First-principles data

With rev-vdW-DF2, we obtain for Rh(acac)(CO) on Rh(100) (acac: acetylacetonate) a length of the Rh–C bond in the adsorbed state of 1.96 Å.